First-principles data

DFT-r2SCAN run on cesium potassium osmium oxide (Cs2KOsO6) (P-421m) finished: heat of formation = -1.44 eV atom⁻¹
r2SCAN+rVV10 run on lithium manganese fluoride (Li2MnF5) (P-1) finished: heat of formation = -3.03 eV atom⁻¹
HSEsol run on potassium thallium hafnium chloride (KTlHfCl6) (Pc) finished: heat of formation = -1.90 eV atom⁻¹
DFT-r2SCAN run on Tl2(BF4)F (I-42m) finished: heat of formation = -2.40 eV atom⁻¹
r2SCAN+U run on iron vanadium oxide (FeV2O7) (C2/c) finished: heat of formation = -1.95 eV atom⁻¹
r2SCAN+U run on Ba5FeCr2O8 (Pmmm) finished: heat of formation = -2.50 eV atom⁻¹
DFT-r2SCAN run on silver zinc iron oxide (Ag5Zn2Fe3O10) (C2/m) finished: heat of formation = -1.04 eV atom⁻¹
r2SCAN+rVV10 run on MoBr2Cl (Cmc21) finished: heat of formation = -0.93 eV atom⁻¹
DFT-r2SCAN run on ordered Rb1.5Na0.5PdH2 (P21/m) finished: heat of formation = -0.26 eV atom⁻¹
DFT-PBE run on terbium platinum silicide (TbPtSi) (P63/mmc) finished: heat of formation = -1.14 eV atom⁻¹
DFT-r2SCAN run on scandium manganese carbide (ScMnC2) (P63/mmc), spin polarization neglected finished: heat of formation = -0.25 eV atom⁻¹
DFT-r2SCAN run on rubidium thallium calcium fluoride (RbTlCa2F6) (Fm-3m) finished: heat of formation = -3.49 eV atom⁻¹